| Crystal | Space group | lab value | Functional | Result |
|---|---|---|---|---|
| hexagonal UPt$_{3}$ | - | bulk modulus 209 GPa | r2SCAN | bulk modulus B$_{0}$ 205 GPa |
| cubic Zr-Co-Pd-In compound ZrCoPdIn | #216 | - | r2SCAN | mean atoms-in-molecules (AIM) basin volume for Zr 13.9 Å^3; mean atoms-in-molecules (AIM) basin volume for Co 15.8 Å^3; mean atoms-in-molecules (AIM) basin volume for Pd 20.2 Å^3; mean atoms-in-molecules (AIM) basin volume for In 17.9 Å^3 |
| tetragonal Mn-Al compound Mn$_{3}$Al | #139 | - | r2SCAN | V$_{zz}$(Al) -1.00 ×10²¹ V/m²; asymmetry parameter of the electric field gradient at Al 0.00; magnitude of the Al quadrupole coupling constant 3.56 MHz; maximum aluminum nuclear quadrupole resonance (NQR) frequency 1.07 MHz |
| monoclinic Nb$_{2}$RhS$_{6}$ (niobium rhodium sulfide) | #12 | - | r2SCAN+rVV10 | elastic constant C$_{11}$ 43.7 GPa; elastic constant C$_{12}$ 11.0 GPa; elastic constant C$_{13}$ 20.9 GPa; elastic constant C$_{22}$ 204 GPa; elastic constant C$_{23}$ 34.1 GPa; elastic constant C$_{33}$ 185 GPa |
| orthorhombic KAuNpS$_{3}$ (potassium gold neptunium sulfide) | #63 | - | r2SCAN+rVV10 | number of electrons in occupied 3p states per K atom 6.0; VBM-referenced center of mass of the occupied K 3p partial DOS -13.50 eV; number of electrons in occupied 5d states per Au atom 9.5; VBM-referenced center of mass of the occupied Au 5d partial DOS -3.79 eV; number of electrons in occupied 6d states per Np atom 2.4; number of electrons in occupied 5f states per Np atom 4.0 |
| Au2PuBr6 | C2/c | - | r2SCAN+rVV10 | size of the spin moment per plutonium atom with spin-orbit interaction included 3.91 μB |
| rhombohedral Ca-Au-Sn compound Ca$_{3}$Au$_{4}$Sn | #166 | - | r2SCAN | V$_{zz}$(Sn) 3.37 ×10²¹ V/m²; asymmetry parameter of the electric field gradient at Sn 0.00 |
| tetragonal Cs$_{2}$NbI$_{4}$F$_{2}$ | #139 | - | r2SCAN+rVV10 shifted to the HSE06 gap | theoretical energy difference ΔE (absorption onset minus band gap) 0.24 eV; direct absorption onset at α = 10 μm⁻¹ 2.99 eV; 589 nm absorption coefficient due to k-conserving transitions 0.00 per μm; ideal solar cell efficiency η (thickness L = 0.5 μm, direct absorption) 1.9 % |